{"formula": "W on In's site with added H near the interface of amorphous Al2O3 on bixbyite In2O3(001)", "case": "6.6 Å into the bixbyite In2O3 from interface 1", "xc": "hybrid DFT (HSE06)", "remark": "one site in one model; shallow levels aren't counted; the passivant doesn't stay bonded at the defect", "q_stable (E_F = E_VBM of bixbyite In2O3) [e]": 4, "net charge of the most stable defect state when E_F coincides with E_C of bixbyite In2O3 [e]": 3}